First-principles data

compound	space group	system	measured	functional	remark	result
AuZnGa	P-62m, hexagonal	-	-	GGA-PBEsol	-	theoretical band gap 0.00 eV
HfPt6Ga	P4/mmm	-	-	PET-OMat-S (machine-learned potential)	-	bulk modulus 207 GPa
RbTe	Pbam	-	-	GGA-PBEsol	-	elastic Debye temperature 140.7 K
Cu4MnSe4	I-42m, tetragonal	-	-	GGA-PBEsol	-	formation energy -0.20 eV per atom
B5As2Sb3	Imm2, orthorhombic	-	-	PET-OMat-S (machine-learned potential)	-	elastic Debye temperature 512.6 K
Ti3Ir2CuGaAl2	Amm2, orthorhombic	-	-	GGA-PBEsol	-	formation energy -0.70 eV per atom
CaSi2O5	C2/c, monoclinic	with the lattice vectors of CaGe2O5	-	MS1	-	theoretical smallest direct gap 4.519 eV
lithium nitride	Pm-3m, cubic	+3% strain along [001], no Poisson relaxation	-	PET-MAD-S 1.6+D3(BJ) (machine-learned potential)	-	energy relative to the unstrained cell 4.464 meV/atom; uniaxial stress, positive in tension 3.226 GPa
wurtzite zinc sulfide	-	-	band gap = 3.91 eV (2H, 2 K, gap at Gamma)	r²SCAN	-	theoretical band gap 2.78 eV
BaCuSnGe2	I4mm, tetragonal	-	-	r²SCAN	-	resistivity from phonons at 300 K (in the basal plane) 11.89 μΩ cm; resistivity from phonons at 300 K (along c) 67.04 μΩ cm; electron-phonon coupling constant λ 0.367; electrons' mean free path at 300 K 11.38 nm
Zr2NbCo2	Immm, orthorhombic	+3.6% equibiaxial strain in (001)	-	MACE-MPA-0 (machine-learned potential)	without LO-TO splitting	highest zone-center phonon 203 cm⁻¹
SnSi2Ge2	Cm	-	-	HSEsol	-	electron effective mass 0.24 electron masses
PtNO2F6	Cmmm, orthorhombic	-	-	r2SCAN+D3(BJ)	-	lattice constant b 6.885 Å; lattice constant c 5.547 Å; density 4.636 g/cm³; mean distance to the nearest neighbour 1.660 Å
AcScSO6	P312, trigonal	-	-	r²SCAN	-	hole mass (harmonic mean over directions) 1.252 m_e
ZnAlBO4	I-4, tetragonal	-	-	DFT-LDA	-	volume 9.8 Å³ per atom
CaPdAu	Imma, orthorhombic	-	-	GGA-PBEsol	-	lowest optical phonon at the zone centre (negative if imaginary) 58.49 cm⁻¹; electron-phonon coupling constant λ 0.147; electrons' mean free path at 300 K 19.75 nm
Cu3InSb	P-6m2, hexagonal	-	-	MACE-MPA-0 (machine-learned potential)	without LO-TO splitting	highest zone-center phonon 185 cm⁻¹
Zr2ZnAl3	P63/mmc, hexagonal	-	-	GGA-PBEsol	-	density of states within about 0.4 eV of the Fermi level 0.563 states/eV per atom
Zr2SnPtS8	P3m1	on the lattice of Zr2SnPtSe8	-	r2SCAN+D3(BJ)	-	mean distance to the nearest neighbour 2.559 Å; mean distance from the S site to its 3 nearest neighbours 2.559 Å
cesium trifluoride	R-3m, rhombohedral	-	-	r²SCAN	doubtful	electron effective mass 2.24 electron masses
SrNiGa3	I4mm	-	-	DFT-LDA	-	density of states within about 0.2 eV of the Fermi level 0.479 states/eV per atom
CdZr2N	R-3m, rhombohedral	with the lattice vectors of MgZr2N	-	GGA-PBEsol	-	resistivity from phonons at 300 K (in the basal plane) 34.65 μΩ cm; resistivity from phonons at 300 K (along c) 47.57 μΩ cm; electron-phonon coupling constant λ 0.666; electrons' mean free path at 300 K 4.020 nm
Cd2BeSSe2	P3m1	-	-	HSE	-	volume 23.7 Å³ per atom
In3GaP3Bi	Cm, monoclinic	-	-	MACE-MPA-0 (machine-learned potential)	-	bulk modulus 51 GPa
Mg2CdZn3Te6	P3m1	-	-	r²SCAN	-	theoretical smallest direct gap 1.676 eV
Mg2La2Pd	I4/mmm, tetragonal	+1.5% equibiaxial strain in (001)	-	r²SCAN	doubtful	density of states within about 0.2 eV of the Fermi level 0.740 states/eV per atom
MnNi3S4	P-43m, cubic	-1.5% equibiaxial strain in (110)	-	PET-OMat-S (machine-learned potential)	without LO-TO splitting	highest zone-center phonon 428 cm⁻¹
NaHg2GaTe4	I-42m	on the lattice of AgHg2GaTe4	-	revM06	-	theoretical smallest direct gap 2.446 eV
Y3Pd2Zn	P4/mmm, tetragonal	-	-	GGA-PBEsol	-	resistivity times mean free path, ρλ (in the basal plane) 10.45 10⁻¹⁶ Ω m²; resistivity times mean free path, ρλ (along c) 22.74 10⁻¹⁶ Ω m²; Poisson's ratio (Hill average) 0.321; longitudinal speed of sound in a polycrystal 4.334 km/s; transverse speed of sound in a polycrystal 2.228 km/s; elastic Debye temperature 268.9 K
Mn3Co	Pm-3m	-	-	PET-OMat-S (machine-learned potential)	-	bulk modulus 144 GPa
NaVCl6	R-3, rhombohedral	-	-	DFT-LDA	doubtful: it relaxed to a cell whose proportions differ from the given one's by over 8%	formation energy -1.40 eV per atom
K2NaNbO4	I-4, tetragonal	-	-	HSE06+BSE	-	binding energy of the lowest direct exciton 1.712 eV; energy of the lowest bright exciton 4.166 eV; refractive index at 589 nm with excitons 1.722